r2SCAN gives Mg4Ag4Bi3Sb (I4mm) a volume of 23.2 Å³/atom. r2SCAN predicts that SrPd12 (Immm) has a density of states within about 0.4 eV of the Fermi level of 1.306 states/eV per atom. r2SCAN predicts that neutral Ca_Co in double perovskite Ca2CoTeO6 (40-atom cell) (remark: doubtful: the cell isn't fully relaxed) has a calculated widest gap near the Fermi level of 1.373 eV and a calculated gap between filled and empty levels of 1.373 eV. HSE06 predicts that the (110) surface of Y5RuIr4 (P4/mmm) (4.8 Å film) has a calculated band gap of 0.00 eV. MACE-MPA-0 (machine-learned potential) predicts that the (1 0 0) surface of Pt4Pd4Bi (I4/mmm, No. 139) (4.2 Å film) has a surface energy of 1.57 J/m2. HSE06 predicts that the (010) surface of Al4PAsSb2 (Cm) (4.1 Å film) has a calculated smallest direct gap of 2.529 eV. PBEsol gives the (110) surface of W5RuPt4 (P4/mmm) (7.7 Å film) a work function of 4.83 eV. r2SCAN+rVV10 gives a sheet of HfVS2Se2 a net magnetic moment of 0.18 μB/atom.